[r²SCAN] a-In–Ga–Zn–O with cation ratio In:Ga:Zn = 5:1:3, Ga atom (bonded to 4 O; 2.75 Å from the defect) at an O vacancy holding two H (charge 0; as two H on metals; the missing O was bonded to 3 In and 1 Ga; nearest metals Ga at 1.9 Å, In at 2.3 Å, In at 2.3 Å, In at 2.4 Å and In at 3.5 Å) (remark: such values missed their lab check; a learned potential made the glass): ⁷¹Ga QCC (C_Q) = -9.2 MHz, ηQ = 0.54
[HSE06 on r2SCAN+rVV10 geometries] Ce-substituted Pca2₁ ZrO₂, 6.25% of cation sites, (111) film, -2% biaxial strain, Zr₃₀Ce₂O₆₄ SQS cell, homogeneous polarization switching with polar and spacer layers interchanged (remark: not checked against measurements): ferroelectric switching barrier = 18.4 meV per formula unit
[r2SCAN+rVV10] H-covered 4H-SiC(0001) with bilayer steps, apart from the reacting sites, reaction SiHCl(g) → SiHCl* (addition to dangling bonds; the Si atom bridges the two sites) at two neighbouring atoms of a step's edge (bare C and bare C), periodic surface cell, 2.62 nm²: distance between Si and C at the transition state, the shorter of two bonds the reaction forms = 1.86 Å, TS bond distance Si-C, longer of the two bonds formed in the reaction = 2.72 Å, lower limit of the transition-state imaginary frequency = 69 cm^-1
[HSE06] monoclinic HfO2 (space group P21/c), interstitial O, charge -1, spin 1/2, about C1 symmetry, nucleus: Hf with 8 O at 2.05 to 2.32 Å, 2.18 Å from the atom with the most spin (remark: this charge is never the stable one; the isotropic part lacks core polarization): A_iso(¹⁷⁷Hf) = -21.2 MHz, dipolar ¹⁷⁷Hf hyperfine coupling constant T (A∥ = a_iso + 2T) = -0.66 MHz